formula	case	theory	remark	result
6-atom Fe cluster on the bare GaAs(110) surface	energetically preferred 3D or upright adsorption geometry	r2SCAN+rVV10	-	shortest intracluster Fe–Fe distance 2.33 Å; d_min(As_surf) 2.43 Å; overall charge state of the cluster from Bader charge analysis 1.43 e; sum of the Hirshfeld spin moments of the cluster atoms 17.9 Bohr magnetons; E_adh, frozen free-cluster reference (positive = bound) 6.71 eV
Fe_3/O-TiN(111) (full O layer on the next N sites)	lowest-energy flat-lying configuration	r2SCAN+rVV10	an idealized termination	shortest intracluster Fe–Fe distance 2.26 Å; d_min(O_surf) 1.89 Å; overall charge state of the cluster from Bader charge analysis 1.98 e; sum of the Hirshfeld spin moments of the cluster atoms 10.2 Bohr magnetons; E_adh, frozen free-cluster reference (positive = bound) 4.67 eV